Computed values

Within HSE06 on r2SCAN geometries, an H atom (neighbours Zn at 1.71 Å (which has 4 O), In at 1.86 Å (5 O); nearest O at 2.43 and 2.66 Å) at interstitial H (charge -1; as H on metal; nearest metals Zn at 1.7 Å, In at 1.9 Å, Zn at 2.6 Å, Zn at 3.4 Å and Ga at 3.4 Å) in amorphous InGaZnO4 (remark: such values missed their lab check, which had only other elements; a learned potential made the glass; usually not the lowest form at this charge) is found to have a C_Q (e²qQ/h) of ²H of 0.082 MHz and a quadrupole asymmetry parameter η of 0.06.